DFT results

(101) InRh2Hf2 surface in P4/mbm, 10.3 Å slab
functional: HSE06
computed bandgap: 0.00 eV

(100) SnZnAu2Sr surface in I-4m2, 4.4 Å slab
functional: PBEsol
γ_surf: 0.86 J/m^2

Ir3Ru3V2 in P-6m2, Pt(Ir) defect, substituted fraction x = 1/9
functional: r²SCAN
substitution energy E_sub: -0.04 eV

naquite (iron monosilicide), Ir(Si) defect, 6.25% Ir doping
functional: LDA
remark: doubtful: the moment doesn't fit the electron count, so bands are partly filled on this k-mesh
net magnetic moment of the simulation cell (spin only): 8.765 μ_B
highest spin magnetic moment among all atomic sites: 1.508 μ_B

VTaGe in Pnma
functional: r²SCAN+SOC
density of states within about 0.4 eV of the Fermi energy: 0.414 states/eV per atom

Cr3N in P6322
functional: HSE06
remark: doubtful: it includes the strain energy of another functional's geometry
E_form: 0.64 eV per atom

(11-20) ZrHfC surface in P3m1, 4.9 Å slab
functional: HISS
work function: 3.07 eV

MnVSb2O8 in Cmmm, (100) surface, 9.7 Å film
functional: SOGGA
density of states within about 0.2 eV of the Fermi energy: 0.320 states/eV per atom
near-EF spin polarization: 77.76 %
highest spin magnetic moment among all atomic sites: 3.128 μ_B

(100) Ga3ZnY surface in I4mm, 8.3 Å slab
functional: LDA
work function: 4.40 eV

(001) RhTa surface in P2/m, 11.3 Å slab
functional: TM
density of states within about 0.2 eV of the Fermi energy: 0.718 states/eV per atom

Cu3Au-type Pt3V, Nb(V) defect, substituted fraction x = 1/8
functional: r²SCAN
remark: doubtful: it includes the strain energy of another functional's geometry
substitution energy E_sub: -0.64 eV

Zr4TaNbSi4 in P4/m
functional: r²SCAN
bulk modulus: 162 GPa

B2 CuPd in Pm-3m, Au(Pd) defect, substituted fraction x = 1/16
functional: r²SCAN
remark: doubtful
density of states within about 0.4 eV of the Fermi energy: 0.737 states/eV per atom

Ga2Ni4Sr in I4/mcm
functional: PBEsol+DMFT
maximum long-time d-shell magnetic moment in the paramagnetic phase: 0.089 μ_B
largest instantaneous d-shell magnetic moment: 0.979 μ_B
mass enhancement factor: 1.375

Cd2SiO4 in Fddd, (001) surface, 8.9 Å film
functional: r²SCAN+D3(BJ)-ATM
electron affinity: 5.11 eV

Ni4Co2Hf3Si6 in C2/m
functional: PBEsol
density of states within about 0.4 eV of the Fermi energy: 0.619 states/eV per atom
near-EF spin polarization: -4.04 %
highest spin magnetic moment among all atomic sites: 0.362 μ_B